DFT results

1. Ca-Co compound Ca2Co [I4/mmm, #139]: r²SCAN volume-normalized absorption cross section of a small nanosphere in water (400–700 nm) 28 μm²/μm³, volume-normalized absorption cross section of a small nanosphere in water (700–1350 nm) 5.7 μm²/μm³
2. ScAu5Zn6 [Immm]: r²SCAN volume-normalized absorption cross section of a small nanosphere in water (400–700 nm) 12 μm²/μm³, volume-normalized absorption cross section of a small nanosphere in water (700–1350 nm) 3.1 μm²/μm³